According to r2SCAN+rVV10, C6H6CuN8O4 (space group P21/c) has a field gradient Vzz (Cu) of -5.50 ×10²¹ V/m², a field gradient's asymmetry (Cu) of 0.52, a quadrupole coupling size (Cu) of 29.3 MHz and a highest NQR line (Cu) of 15.3 MHz.

According to r2SCAN meta-GGA, Ca3AgIn3Sn2 (space group P-62m) has a field gradient Vzz (Ca) of -0.91 ×10²¹ V/m², a field gradient's asymmetry (Ca) of 0.52, a quadrupole coupling size (Ca) of 0.894 MHz, a highest NQR line (Ca) of 0.186 MHz, a field gradient Vzz (Ag) of -1.75 ×10²¹ V/m² and a field gradient's asymmetry (Ag) of 0.00.

According to r2SCAN+rVV10, Rb4NaCuO2Se (space group P4/mmm) has a field gradient Vzz (O) of 6.49 ×10²¹ V/m², a field gradient's asymmetry (O) of 0.00, a quadrupole coupling size (O) of 4.02 MHz, a highest NQR line (O) of 1.21 MHz, a field gradient Vzz (Se) of -2.34 ×10²¹ V/m² and a field gradient's asymmetry (Se) of 0.00.

At the r2SCAN meta-GGA level, Hf$_2$TiZn$_3$ (space group P4/mmm) shows a field gradient Vzz (Hf) of 0.32 ×10²¹ V/m², a field gradient's asymmetry (Hf) of 0.00, a quadrupole coupling size (Hf) of 26.2 MHz, a highest NQR line (Hf) of 5.61 MHz, a field gradient Vzz (Ti) of -0.32 ×10²¹ V/m² and a field gradient's asymmetry (Ti) of 0.00.

According to r2SCAN meta-GGA, CaSnWO$_6$ (space group P-31c) has a field gradient Vzz (Ca) of 0.23 ×10²¹ V/m², a field gradient's asymmetry (Ca) of 0.00, a quadrupole coupling size (Ca) of 0.226 MHz, a highest NQR line (Ca) of 0.048 MHz, a field gradient Vzz (Sn) of 3.20 ×10²¹ V/m² and a field gradient's asymmetry (Sn) of 0.00.

At the r2SCAN meta-GGA level, Sc$_3$Cu$_4$Sn$_2$Si$_2$ (space group Immm) shows a field gradient Vzz (Cu) of -1.09 ×10²¹ V/m², a field gradient's asymmetry (Cu) of 0.09, a quadrupole coupling size (Cu) of 5.79 MHz, a highest NQR line (Cu) of 2.90 MHz, a field gradient Vzz (Sn) of 10.2 ×10²¹ V/m² and a field gradient's asymmetry (Sn) of 0.56.

According to r2SCAN+U, Ba2FeTiO6 (space group Fm-3m) has a field gradient Vzz (Ba) of 0.71 ×10²¹ V/m², a field gradient's asymmetry (Ba) of 0.00, a quadrupole coupling size (Ba) of 4.03 MHz, a highest NQR line (Ba) of 2.02 MHz, a field gradient Vzz (Fe) of -0.20 ×10²¹ V/m² and a field gradient's asymmetry (Fe) of 0.00.

According to r2SCAN meta-GGA, Cu$_2$PS$_4$ (space group I-42m) has a field gradient Vzz (Cu) of -1.81 ×10²¹ V/m², a field gradient's asymmetry (Cu) of 0.00, a quadrupole coupling size (Cu) of 9.61 MHz, a highest NQR line (Cu) of 4.80 MHz, a field gradient Vzz (P) of -0.03 ×10²¹ V/m² and a field gradient Vzz (S) of 16.3 ×10²¹ V/m².